Computed values

Crystal & Symmetry & Case & Method & Remark & Electron effective mass [electron masses] \\
\hline
InAlSTe & C2 & - & PBE & - & 0.45 \\
yttrium aluminum indium nitride (Y$_{2}$Al$_{3}$InN$_{6}$) & C2/m & - & vdW-DF-C09 & - & 0.40 \\
cotunnite-type ZrO$_{2}$ & - & - & r²SCAN+D3(BJ)-ATM & - & 1.12 \\
zabuyelite (Li2CO3) & C2/c & - & PBEsol & - & 1.92 \\
β-InSe & - & 2D sheet, number of layers: 2 & r²SCAN+D3(BJ)-ATM & - & 0.17 \\
lithium aluminum gallium oxide (Li$_{3}$Al$_{2}$GaO$_{6}$) & C2/m & - & PBE & - & 0.50 \\
potassium lanthanum titanium oxide (KLaTi$_{2}$O$_{6}$) & Fm-3m & - & PBE+U & - & 0.67 \\
NaLi3Nb4O12 & R3 & - & PBEsol & - & 1.33 \\
AlInBPAs$_{2}$ & C222$_{1}$ & - & PBE+D3 & - & 0.12 \\
ZrTi$_{3}$S$_{6}$O$_{2}$ & Amm2 & - & r²SCAN+rVV10 & doubtful & 0.37 \\
Sc$_{2}$AsPO$_{8}$ & I-4m2 & - & PBEsol & doubtful & 0.90 \\
Ga3AsP2O12 & C2 & - & LDA & - & 0.57 \\
lithium niobium bismuth oxide (Li$_{2}$NbBiO$_{6}$) & R-3 & - & r2SCAN & - & 0.66 \\
cesium rubidium sodium oxide (CsRb$_{6}$Na$_{5}$O$_{12}$) & Pmm2 & - & PBEsol & - & 1.99 \\
Cd$_{2}$MgHgS$_{2}$Te$_{2}$ & Cm & - & r2SCAN & - & 0.13 \\
Hf$_{2}$ZrTiN$_{4}$Br$_{4}$ & Fmm2 & 2D sheet, number of layers: 2 & SCAN & - & 0.37 \\
In3AlB2N6 & P31m & - & PBE & - & 0.15 \\
indium aluminum sulfide (InAlS$_{3}$) & R3c & - & PBE & - & 0.14 \\
yttrium lutetium chloride (YLuCl$_{6}$) & C2 & - & PBE+D3(BJ) & doubtful & 1.24 \\
lanthanum yttrium tantalum oxide (LaY$_{2}$TaO$_{7}$) & Cmcm & - & r2SCAN & doubtful & 1.71 \\
Sn$_{3}$S$_{2}$Se$_{4}$ & Cm & - & r²SCAN+D3(BJ) & - & 0.36 \\
Al4SiO8 & C2/m & - & RPBE & - & 0.40 \\
AlGa$_{4}$P$_{4}$Sb & Cm & - & PBE & doubtful & 0.10 \\
YSc$_{4}$Al$_{2}$InN$_{8}$ & Pm & - & PBEsol & - & 0.33 \\